First-principles data

- trigonal ordered Mg0.5Cd0.5S0.5Se0.5 in No. 156, biaxially strained by -2.4% in the (10-10) plane, cell otherwise fixed: GW (G₀W₀@PBE) calculated minimum vertical band gap 2.453 eV
- cubic Lu3 Te4 Zr1 in No. 221: PET-OMAD-S (machine-learned potential) (remark: without LO-TO splitting) highest-frequency Γ mode without LO–TO splitting 153 1/cm
- Zr6Al2CO in C2/m, +2.4% biaxial strain in the (001) plane: DFT (LDA) density of states N(E) averaged over approximately EF ± 0.2 eV 0.658 states/eV per atom, E_strain 15.75 meV per atom, average in-plane stress (tensile positive) 5.945 GPa
- trigonal In1 N1 Sb1 Tl1 in No. 156: PBE+D3(BJ) (remark: without LO-TO splitting) highest-frequency Γ mode without LO–TO splitting 488 1/cm
- hexagonal ordered CrP0.5As0.5 in No. 187, under 1.5 GPa pressure: DFT-PBEsol magnetic moment per atom 1.05 Bohr magnetons per atom
- orthorhombic Au1 Cd2 Cu1 Pb2 in No. 22, ε_[001] = -1.5%, uniaxial: DFT-PBE (remark: doubtful) average lateral strain 0.550 %
- orthorhombic As1 Ga2 In1 P2 in No. 44, ε_[100] = -2.4%, uniaxial: PET-MAD-S 1.6 (machine-learned potential) mean atomic volume 22.5 Å³ per atom
- CuAu-ordered GaSb0.5As0.5 in No. 115: MACE-MPA-0 (machine-learned potential) mean atomic volume 26.7 Å³ per atom
- rock-salt lutetium bismuthide, ε_[111] = -0.8%, uniaxial: MACE-MPA-0 (machine-learned potential) mean atomic volume 29.8 Å³ per atom
- D019 Ti3In: WC (remark: doubtful) density of states N(E) averaged over approximately EF ± 0.2 eV 0.882 states/eV per atom
- tetragonal tin dioxide in No. 137: hybrid DFT (HSE06) calculated minimum vertical band gap 2.292 eV [observed: SnO2 (rutile, P42/mnm): band gap = 3.6 eV (direct, low temperature)]
- trigonal Mn1 Ni1 Pt1 in No. 156: MACE-MPA-0 (machine-learned potential) (remark: not the ground state) G_Hill 64.54 GPa, Young's modulus E in the Hill approximation 169.5 GPa, elastic constant C11 227.4 GPa, elastic constant C12 100.5 GPa, elastic constant C13 108.5 GPa, elastic constant C33 276.9 GPa